Simulation summary

Formula  Symmetry  Functional  Result
WRb₄O₅  C2, monoclinic  r2SCAN  clamped-ion dielectric permittivity ε(∞) 2.87; wavenumber of the lowest optical phonon at the Γ point 60 1/cm; highest Γ-point phonon frequency including LO–TO splitting 831 1/cm
BaRe2O8  I4/m  r2SCAN  total magnetic moment per atom 0.00 μB per atom
monoclinic GaAlO3  C2/m  r2SCAN  electron DOS mass 0.35 m_e; electron effective mass in the lightest direction 0.32 m_e; effective electron mass mn* in the direction of largest mass 0.38 m_e; energy separation to the next conduction band at the CBM 2.31 eV; valence-band DOS effective mass 4.73 m_e; mh* along the lightest direction 2.16 m_e
Mg2AsBr  I-42d  HSE06+D3  atomic volume 27.1 A^3/atom